Computed values

We ran r2SCAN-D4/SMD//B3LYP-D4 with no outer waters on the complexation reaction [WO₂(H₂PO₄)(OH)(H₂O)₂] + H₃PO₄ ⇌ [WO(H₂PO₄)₂(OH)₂(H₂O)] + H₂O in aqueous medium (ligand, in any protonation state: phosphate) (remark: not checked against measurements, and ωB97M-V/SMD's mean absolute error on binding constants is 8.1 log units) and found that its base-10 logarithm of the equilibrium constant at 25 °C is 3.9.